Computed values

formula; case; functional; Ge–ligand bond length (O donor) [Å]; d_min(Ge–OH) [Å]; d_max(Ge–OH) [Å]
aqueous-phase [Ge(H3SiO4)(OH)4]−; "trigonal bipyramidal, singlet, ligand bound by 1 O, protonated at O ×3; ligand, in any protonation state: silicate"; B3LYP-D4/C-PCM with no outer waters; 1.898; 1.816; 1.887